Simulation summary

Q: What does r²SCAN (CP2K, on a learned potential's structure) give for lithium diffusion (charge q = +1) via the Si⁰–Si²⁺–O pathway at the +1.0% strained SiO2/Si(001) interface (model B, entry 33, d(Si–Si) = 2.37 Å, ∠Si–O–Si = 143°)?
A: The formation energy relative to the atom in crystalline Si and a host with the same charge is -1.17 eV and the energy change in the hop is -1.51 eV.

Task: estimate the HSE result for H diffusion via Si⁰–Si¹⁺–O at a thick SiO2/Si(001) interface (model H, entry 29, d(Si–Si) = 2.36 Å, ∠Si–O–Si = 145°, q = +1).
Answer: formation energy relative to the atom in crystalline Si and a host with the same charge -1.46 eV and migration barrier 1.50 eV

Q: What does PET-MAD (a learned potential) give for O migration along the O-Si⁴⁺-O path in a-SiO2 in charge state -1 (model E, site 37, Si-O-Si angles 121° and 139°)?
A: The formation energy relative to the atom in crystalline Si and a host with the same charge is 4.33 eV and the energy change in the hop is -0.231 eV.

Q: What does PET-MAD (a learned potential) give for the B hop via Si2+–O–Si4+ (Si(001)/SiO2 interface, model B, crossing 21, θ(Si–O–Si) = 150°, q = +1)?
A: The formation energy relative to the atom in crystalline Si and a host with the same charge is 2.85 eV and the energy change in the hop is 0.123 eV.

Q: What does PET-MAD (a learned potential) give for P hopping along Si²⁺-O-Si³⁺ at a Si(001)/SiO2 interface, model A (across 20: Si-O-Si 147°) with charge +1?
A: The formation energy relative to the atom in crystalline Si and a host with the same charge is 3.15 eV and the migration barrier is 1.24 eV.

Task: estimate the PET-MAD (a learned potential) result for the elementary S diffusion step along the O–Si⁴⁺–O linkage around site no. 22 at the model B Si(001)–SiO2 interface (θ(Si–O–Si) = 150° and 152°, charge +1).
Answer: formation energy relative to the atom in crystalline Si and a host with the same charge 2.19 eV and migration barrier 0.55 eV

Q: What does PET-MAD (a learned potential) give for Al hopping along Si⁰-Si³⁺-O at a Si(110)/SiO2 interface, model E (entry 2: Si-Si 2.30 Å, Si-O-Si 121°) with charge +1?
A: The formation energy relative to the atom in crystalline Si and a host with the same charge is 0.683 eV and the energy change in the hop is 1.48 eV.

Task: estimate the HSE result for As migration in the +1 charge state along the Si⁰-Si³⁺-O pathway at the Si(110)/SiO2 interface (model C, entry 9, Si-Si bond length 2.34 Å, Si-O-Si bond angle 134°).
Answer: formation energy relative to the atom in crystalline Si and a host with the same charge 2.07 eV, energy change in the hop 0.820 eV and migration barrier 1.32 eV

Task: estimate the PET-MAD (a learned potential) result for O hopping along Si⁰-Si²⁺-NH(for O) at a Si(001)/SiO2 interface, model B (entry 9: Si-Si 2.33 Å, Si-O-Si 137°) at +2.0% strain with charge +1.
Answer: formation energy relative to the atom in crystalline Si and a host with the same charge -0.926 eV and energy change in the hop 3.97 eV

Q: What does r²SCAN (VASP, on a learned potential's structure) give for the fluorine diffusion step in a-SiO2 (path O–Si⁴⁺–O, model E, site 37, θ(Si–O–Si) = 121° and 139°) in the -1 charge state?
A: The formation energy relative to the atom in crystalline Si and a host with the same charge is -4.73 eV and the energy change in the hop is 0.603 eV.

Q: What does HSE give for the H diffusion hop along the Zn–Si³⁺–O path with Zn on the Si⁰ site in Si(110)/SiO2 interface model H (entry 52, d(Si–Si) = 2.31 Å, ∠Si–O–Si = 146°) at strain ε = +1.0% and charge q = -1?
A: The formation energy relative to the atom in crystalline Si and a host with the same charge is -2.70 eV and the energy change in the hop is 1.36 eV.